{"compound": "Ba3PbSe4", "space_group": "Pm-3m", "method": "PBEsol", "remark": "doubtful: the cell and its end members may not have kept one structure", "alloy formation enthalpy from the Fm-3m parent compounds BaSe and PbSe [meV per atom]": 21.28}